Calculated properties

the reaction Rh(cod)(Cp)* → Rh(cyclo[CCH2CH2CHCHCH2CH2CH])(Cp)* + H* on Rh(211) precovered with 1.1 (Cp) per nm² (1.78 nm² cell, cod: 1,5-cyclooctadiene) was studied in harmonic transition-state theory on RPBE//rev-vdW-DF2 (remark: may be too fast, as any rise to the separated fragments isn't counted), where its log10 of the reactive sticking coefficient at 300 °C, neglecting site blocking by the layer equals -25.4.
the HCHO adsorbate on Ru(0001) with an existing adlayer of 1.9 C5H4Me per nm² (surface cell area 1.59 nm²) was studied in rev-vdW-DF2 (remark: this method missed its lab check on clean surfaces), where its adsorption energy (negative values indicate binding) equals -1.44 eV.
The complex formed by Ge on the Al site and C on the Al site in alpha-aluminum oxide (charge 0, atom: Ge with 6 O at 1.86 to 1.94 Å, part of the defect) was studied in PBEsol ΔSCF on r2SCAN geometries (remark: such values missed their lab check), where its Ge 2p binding energy minus that of germanium substituting for aluminum in charge state +1 equals -1.00 eV.
Within collision-limit rate theory on PW6B95-D3(BJ)//ωB97X-D3(BJ), the gas-phase protolysis Ir(acac)(CO)2 + (CH3)3CNH2 → Ir((CH3)3CNH)(CO)2 + Hacac (Hacac: acetylacetone (enol), acac: acetylacetonate) (remark: the same calculation in ωB97M-V missed its lab check on rates; no saddle was found, and the real rate may be far lower) is found to have a log10 of an upper bound on the high-pressure-limit rate coefficient in cm³ molecule⁻¹ s⁻¹ at 100 °C of -25.4, a log10 of an upper bound on the high-pressure-limit rate coefficient in cm³ molecule⁻¹ s⁻¹ at 200 °C of -21.8, a log10 of an upper bound on the high-pressure-limit rate coefficient in cm³ molecule⁻¹ s⁻¹ at 300 °C of -19.5 and a log10 of an upper bound on the high-pressure-limit rate coefficient in cm³ molecule⁻¹ s⁻¹ at 400 °C of -17.8.